- AgIn5Sb in I4mm: HSE12s calculated VBM–CBM gap 0.00 eV
- trigonal SnAu2In2(0001) surface in P-3m1, thickness t = 12.8 Å: r2SCAN meta-GGA surface formation energy 0.37 J/m2